[r2SCAN] a-InGaZnO4 obtained at a quenching rate of 270 K ps⁻¹, Ga atom (bonded to 5 O; to 4 O without the defect; 3.25 Å from the defect) at an O vacancy (charge 0; the missing O was bonded to 1 Ga and 2 Zn; nearest metals Ga at 1.5 Å, Zn at 1.7 Å, Zn at 1.9 Å, Ga at 2.7 Å and Ga at 2.7 Å) (remark: not checked against measurements; a learned potential made the glass; includes a lasting rearrangement of the glass; with the core hole its sign may differ): initial-state Ga 1s core-level shift (CLS) from the mean Ga binding energy in the defect-free film = -0.25 eV, initial-state ΔBE(Ga 1s) vs. the same atom without the defect = -0.05 eV